Li2RhGa (space group F-43m), -1.2% biaxial strain in the (001) plane by PBEsol+DMFT => largest screened d-shell local moment in the paramagnetic phase 0.039 μB, maximum equal-time d-shell moment 1.085 μB, effective mass enhancement 1.054
C4H6Se (space group C2/c) by r²SCAN+D3(BJ) (remark: without LO-TO splitting) => highest phonon wavenumber at q = 0 (without LO–TO splitting) 3142 cm^-1
Si3GeC6 (space group #8), +2.4% uniaxial strain along [100], other dimensions held by r2SCAN meta-GGA => threshold energy for strong absorption (10 per micrometer) 3.776 eV, R(589 nm) 23.77 %, refractive index at 589 nm 2.903, extinction coefficient k at 589 nm 0.022, refractive index at 193 nm 3.707, extinction coefficient k at 193 nm 1.743
Mn2CuSe4 (space group #12) by r2SCAN meta-GGA => ΔE_f -0.59 eV/atom
Al4NiLa2Si2 (space group #139) by DFT (PBEsol) => atomic volume 19.2 Å^3/atom
TaHfSTe3 (space group #156) by HSE06+D3(BJ) => computed VBM–CBM gap 0.00 eV
Si3C2Ge (space group #21) by PET-OMAD-S (machine-learned potential) (remark: without LO-TO splitting) => highest phonon wavenumber at q = 0 (without LO–TO splitting) 693 cm^-1
KSrAs (space group P4/nmm) by AM05 => computed minimum direct band gap 1.016 eV
Hf2CaSrO6 (space group #121) by r²SCAN+rVV10 => computed VBM–CBM gap 4.79 eV
Zn7S5SeTe (space group #160) by PET-OMat-S (machine-learned potential) => ΔE_f -0.72 eV/atom
TiCrN (space group P4/nmm) by rMS-RPBEl => electronic DOS in a window of about ±0.2 eV centered on the Fermi energy 0.568 states/eV per atom
WMoB4 (space group #160) by DFT (PBEsol) => computed VBM–CBM gap 0.00 eV